compound & system & theory & remark & result \\
\hline
HfO$_{2}$ (polar orthorhombic, No. 29) doped with Sc and V on 3.12% and 3.12% of the cation sites respectively & stress-free, one quasi-random Hf30ScVO64 cell, uniform polarization reversal with the polar and spacer layers swapping roles & r2SCAN+rVV10 & another path to the same state is lower & volume per cation site (at the transition state) 35.03 Å³; calculated band gap (at the transition state) 2.46 eV \\
tetragonal (P42/nmc) HfO2 with Ga on 9.38% of the cation sites and V on 9.38% of the cation sites & stress-free, one quasi-random Hf26Ga3V3O64 cell & r2SCAN+rVV10 & the tetragonal cell is distorted, and is tetragonal only on average & volume per cation site 33.05 Å³ \\